DFT results

Q: What does DFT-r2SCAN give for AgZnGaS3 (space group I-42d) (temperature: 300)?
A: The four-phonon (4ph) share of scattering among the phonons responsible for heat transport at 300 K from the Peierls–Boltzmann equation in r2SCAN is 20.7 % and the cutoff MFP giving half of the total lattice thermal conductivity at 300 K by the BTE with the r2SCAN meta-GGA is 69.5 nm.